the reaction Hf(NH2)Cl2* → Hf(NH)Cl2* + H* on Hf/N-terminated HfN(100) by rev-vdW-DF2 (remark: the barrier may be too low, as DFT didn't follow the whole path) -> transition-state N–H bond length for the bond being broken 1.33 Å, magnitude of the TS imaginary frequency with the slab atoms held fixed 1289 cm-1, total net Bader charge of the adsorbed species in the TS geometry -0.80 e, zero-point energy correction to the forward activation energy -0.17 eV